Calculated properties

## defect complex of an oxygen vacancy and an added fluorine atom near the a-La₂O₃/a-SiO₂ heterointerface, 0.5 Å into the amorphous La2O3 from interface 1
r²SCAN results
remark: one site in one model; includes a wider rearrangement of the stack; not checked against measurements
energy required to remove the F atom to a free neutral atom at fixed defect charge 0: 4.67 eV
binding energy of F relative to a free F atom (positive if bound), Fermi level at the CBM of amorphous La₂O₃: 6.73 eV